Zr6BeBa3Cl18 in R-3c
functional: r2SCAN+rVV10
electron effective mass for density of states calculations: 5.5 m0
300 K effective density of conduction-band states N_C: 3.2e+20 cm^-3
splitting between the lowest and second-lowest conduction bands: 0.00 eV
m_h*: 18 m0
m_dh*: 15 m0
valence-band effective DOS at room temperature: 1.4e+21 cm^-3

KZnBr3·2H2O in P21/c
functional: DFT-r2SCAN
electron effective mass for density of states calculations: 0.40 m0
300 K effective density of conduction-band states N_C: 6.3e+18 cm^-3
splitting between the lowest and second-lowest conduction bands: 0.83 eV
m_h*: 6.0 m0
m_dh*: 5.9 m0
valence-band effective DOS at room temperature: 3.6e+20 cm^-3

Ge2VO6 in P21/c
functional: r2SCAN+U
electron effective mass for density of states calculations: 4.0 m0
300 K effective density of conduction-band states N_C: 2e+20 cm^-3
energy offset of the next same-spin conduction band: 0.00 eV
spin splitting between the conduction band edges: 0.71 eV
m_h*: 9.3 m0
m_dh*: 5.6 m0

CdBi2O2Se2 in P42/nmc
functional: DFT-r2SCAN
electron effective mass for density of states calculations: 0.61 m0
300 K effective density of conduction-band states N_C: 1.2e+19 cm^-3
splitting between the lowest and second-lowest conduction bands: 0.00 eV
m_h*: 0.80 m0
m_dh*: 3.7 m0
valence-band effective DOS at room temperature: 1.8e+20 cm^-3

AuKTe3 in C2/c
functional: r2SCAN+rVV10
electron effective mass for density of states calculations: 1.9 m0
300 K effective density of conduction-band states N_C: 6.6e+19 cm^-3
splitting between the lowest and second-lowest conduction bands: 0.07 eV
m_h*: 0.41 m0
m_dh*: 1.0 m0
valence-band effective DOS at room temperature: 2.5e+19 cm^-3

GdCsPo2 in R-3m
functional: r2SCAN+rVV10
electron effective mass for density of states calculations: 0.99 m0
300 K effective density of conduction-band states N_C: 2.5e+19 cm^-3
energy offset of the next same-spin conduction band: 0.16 eV
m_h*: 0.54 m0
m_dh*: 0.98 m0
valence-band effective DOS at room temperature: 2.4e+19 cm^-3

VP4 in C2/c
functional: DFT-r2SCAN
electron effective mass for density of states calculations: 2.1 m0
300 K effective density of conduction-band states N_C: 7.7e+19 cm^-3
energy offset of the next same-spin conduction band: 0.04 eV
m_h*: 0.94 m0
m_dh*: 1.0 m0
valence-band effective DOS at room temperature: 2.6e+19 cm^-3

PaPdKSe3 in Cmcm
functional: r2SCAN+rVV10
electron effective mass for density of states calculations: 20 m0
300 K effective density of conduction-band states N_C: 2.2e+21 cm^-3
splitting between the lowest and second-lowest conduction bands: 0.00 eV
m_h*: 1.7 m0
m_dh*: 3.1 m0
valence-band effective DOS at room temperature: 1.4e+20 cm^-3

CdHF3 in P21/c
functional: DFT-r2SCAN
electron effective mass for density of states calculations: 0.47 m0
300 K effective density of conduction-band states N_C: 8e+18 cm^-3
splitting between the lowest and second-lowest conduction bands: 3.19 eV
m_h*: 12 m0
m_dh*: 13 m0
valence-band effective DOS at room temperature: 1.2e+21 cm^-3

UCrTl2Cl8 in P-1
functional: r2SCAN+U+rVV10
electron effective mass for density of states calculations: 11 m0
300 K effective density of conduction-band states N_C: 9e+20 cm^-3
energy offset of the next same-spin conduction band: 0.41 eV
spin splitting between the conduction band edges: 0.95 eV
m_h*: 22 m0
m_dh*: 10 m0

ordered CdTe0.2S0.8 in R3m
functional: r2SCAN+rVV10
electron effective mass for density of states calculations: 0.12 m0
300 K effective density of conduction-band states N_C: 1e+18 cm^-3
splitting between the lowest and second-lowest conduction bands: 1.00 eV
m_h*: 0.73 m0
m_dh*: 1.8 m0
valence-band effective DOS at room temperature: 5.8e+19 cm^-3

ordered Cs1.5Rb0.5HgSn in Pm
functional: DFT-r2SCAN
electron effective mass for density of states calculations: 0.98 m0
300 K effective density of conduction-band states N_C: 2.4e+19 cm^-3
splitting between the lowest and second-lowest conduction bands: 0.57 eV
m_h*: 1.5 m0
m_dh*: 1.9 m0
valence-band effective DOS at room temperature: 6.4e+19 cm^-3

SnCrRbO4 in Pm
functional: r2SCAN+U
electron effective mass for density of states calculations: 0.49 m0
300 K effective density of conduction-band states N_C: 8.7e+18 cm^-3
energy offset of the next same-spin conduction band: 0.63 eV
m_h*: 7.1 m0
m_dh*: 15 m0
valence-band effective DOS at room temperature: 1.5e+21 cm^-3

HgSiSe3 in P-1
functional: r2SCAN+rVV10
electron effective mass for density of states calculations: 2.7 m0
300 K effective density of conduction-band states N_C: 1.1e+20 cm^-3
splitting between the lowest and second-lowest conduction bands: 0.36 eV
m_h*: 1.1 m0
m_dh*: 2.8 m0
valence-band effective DOS at room temperature: 1.2e+20 cm^-3

LiKCsH3 in P21/m
functional: DFT-r2SCAN
electron effective mass for density of states calculations: 1.1 m0
300 K effective density of conduction-band states N_C: 3.1e+19 cm^-3
splitting between the lowest and second-lowest conduction bands: 0.46 eV
m_h*: 4.1 m0
m_dh*: 4.7 m0
valence-band effective DOS at room temperature: 2.6e+20 cm^-3

C6H11N3O3 in P21
functional: r2SCAN+rVV10
electron effective mass for density of states calculations: 2.9 m0
300 K effective density of conduction-band states N_C: 1.2e+20 cm^-3
splitting between the lowest and second-lowest conduction bands: 0.09 eV
m_h*: 3.8 m0
m_dh*: 4.6 m0
valence-band effective DOS at room temperature: 2.5e+20 cm^-3

PdCs2H4F10 in P21/c
functional: DFT-r2SCAN
electron effective mass for density of states calculations: 7.1 m0
300 K effective density of conduction-band states N_C: 4.8e+20 cm^-3
splitting between the lowest and second-lowest conduction bands: 0.03 eV
m_dh*: 27 m0
valence-band effective DOS at room temperature: 3.4e+21 cm^-3
energy separation ΔE to the next valence band: 0.00 eV

C3H11N11O3 in P-1
functional: r2SCAN+rVV10
electron effective mass for density of states calculations: 13 m0
300 K effective density of conduction-band states N_C: 1.2e+21 cm^-3
splitting between the lowest and second-lowest conduction bands: 0.04 eV
m_h*: 3.8 m0
m_dh*: 3.7 m0
valence-band effective DOS at room temperature: 1.8e+20 cm^-3

ordered KI0.5Cl0.5 in R-3m
functional: r2SCAN+rVV10
electron effective mass for density of states calculations: 0.40 m0
300 K effective density of conduction-band states N_C: 6.4e+18 cm^-3
splitting between the lowest and second-lowest conduction bands: 1.79 eV
m_h*: 2.6 m0
m_dh*: 5.4 m0
valence-band effective DOS at room temperature: 3.1e+20 cm^-3

EuK6I8 in Fm-3m
functional: r2SCAN+rVV10
electron effective mass for density of states calculations: 0.24 m0
300 K effective density of conduction-band states N_C: 2.9e+18 cm^-3
energy offset of the next same-spin conduction band: 0.08 eV
spin splitting between the conduction band edges: 0.05 eV
m_dh*: 36 m0
valence-band effective DOS at room temperature: 5.4e+21 cm^-3

ordered Cs1.5K0.5CoBr4 in P-3m1
functional: r2SCAN+U+rVV10
electron effective mass for density of states calculations: 8.6 m0
300 K effective density of conduction-band states N_C: 6.3e+20 cm^-3
energy offset of the next same-spin conduction band: 0.00 eV
m_h*: 35 m0
m_dh*: 19 m0
valence-band effective DOS at room temperature: 2e+21 cm^-3

cubic CdCsCl3
functional: r2SCAN+rVV10
electron effective mass for density of states calculations: 0.27 m0
300 K effective density of conduction-band states N_C: 3.6e+18 cm^-3
splitting between the lowest and second-lowest conduction bands: 4.03 eV
m_h*: 0.84 m0
m_dh*: 4.7 m0
valence-band effective DOS at room temperature: 2.6e+20 cm^-3

C12H16OSi in P21
functional: r2SCAN+rVV10
electron effective mass for density of states calculations: 5.1 m0
300 K effective density of conduction-band states N_C: 2.9e+20 cm^-3
splitting between the lowest and second-lowest conduction bands: 0.06 eV
m_h*: 13 m0
m_dh*: 10 m0
valence-band effective DOS at room temperature: 8.5e+20 cm^-3

PdPbCs2Cl6 in Fm-3m
functional: r2SCAN+rVV10
electron effective mass for density of states calculations: 7.1 m0
300 K effective density of conduction-band states N_C: 4.7e+20 cm^-3
energy offset of the next same-spin conduction band: 0.00 eV
m_h*: 0.30 m0
m_dh*: 0.67 m0
valence-band effective DOS at room temperature: 1.4e+19 cm^-3